Calculated properties

| crystal | symmetry | functional | remark | alloy formation enthalpy from the Fm-3m parent compounds TiCu3 and TiAg3 [meV/atom] |
|---|---|---|---|---|
| Ti4Cu9Ag3 | #221 | r2SCAN | doubtful: the cell and its end members may not have kept one structure | 15.76 |